Simulation summary

Lu2HfCO2 in P63/mmc, (10-10) surface; DFT-r2SCAN; WF: 3.0 eV
HfRe in Pm-3m, (111) surface; DFT-r2SCAN; WF: 4.0 eV
N6 Re3 Zn1 (10-16) in P63/mcm; DFT-r2SCAN; WF: 5.7 eV
HfTi3S6 in R-3, (11-26) surface; r2SCAN+rVV10; WF: 4.2 eV
La2BC in C2/m, (100) surface; DFT-PBEsol; WF: 2.8 eV
Al1 Nb1 Os1 Tc1 (110) in F-43m; DFT-r2SCAN; WF: 4.7 eV
C4 Ga3 Ta2 Ti4 (0001) in P-6m2; DFT-r2SCAN; WF: 4.2 eV
La1 Mg8 (411) in I4/mmm; DFT-r2SCAN; WF: 3.4 eV
CoRu3 in P63/mmc, (0001) surface; DFT-r2SCAN; WF: 5.0 eV
Al2 Ga3 Sc1 (0001) in P-3m1; DFT-r2SCAN; WF: 4.0 eV
B3 Co2 Fe3 (310) in I-42m; DFT-r2SCAN; WF: 4.5 eV
Ge2 Si1 (001) in I4/mmm; DFT-r2SCAN; WF: 4.9 eV
Pt5 Si1 Ta1 (112) in P4/mmm; DFT-r2SCAN; WF: 5.2 eV
Hf2 Si3 V2 (11-1) in P21/c; DFT-r2SCAN; WF: 4.0 eV
Ti2P3 in P63/mmc, (0001) surface; DFT-r2SCAN; WF: 5.3 eV
Ga6 K1 Pt1 (201) in P4/mmm; DFT-r2SCAN; WF: 3.5 eV
MnCoC in P21/c, (001) surface; DFT-r2SCAN; WF: 4.0 eV
La1 N2 Ti1 (101) in P4/nmm; DFT-PBEsol; WF: 2.5 eV
Ac2 Pd6 Si1 (0001) in P-3m1; DFT-r2SCAN; WF: 4.2 eV
Al1 Pt9 (10-1) in P-1; DFT-r2SCAN; WF: 5.3 eV
As2 Cu1 Rh1 Y2 (121) in Pmmn; DFT-r2SCAN; WF: 3.7 eV
InSnNb2S4 in P-3m1, (0001) surface; r2SCAN+rVV10; WF: 6.1 eV
Mg2 Ni3 Pt1 (11-26) in R-3m; DFT-r2SCAN; WF: 4.2 eV
Ga3 Pt1 Te1 (0001) in R-3m; r2SCAN+D4; WF: 4.6 eV
Al3 As1 Ir4 K1 (001) in P4/nmm; r2SCAN+rVV10; WF: 1.8 eV
Hf2 N5 Rb1 Zr2 (0001) in R-3m; r2SCAN+rVV10; WF: 2.5 eV
Ir9 La4 Si2 (0001) in P-3m1; r2SCAN+rVV10; WF: 3.2 eV
Sc3V7C8 in I4/m, (101) surface; DFT-r2SCAN; WF: 3.2 eV
CaAu in Pnma, (001) surface; DFT-r2SCAN; WF: 2.9 eV
Au5 Bi2 Sb4 (011) in C2/c; r2SCAN+D4; WF: 4.4 eV
Ag3 Cu1 Zn2 (310) in C2/m; DFT-r2SCAN; WF: 4.6 eV
PdAlTe2 in P2/m, (001) surface; r2SCAN+rVV10; WF: 4.9 eV